First-principles data

According to MACE-MPA-0 (machine-learned potential), tetragonal PtS (P4_2/mmc, tetragonal) (-1.5% biaxial strain in the (100) plane) has a strain energy of 6.708 meV/atom and a mean in-plane stress σ∥ (positive = tensile) of -3.815 GPa.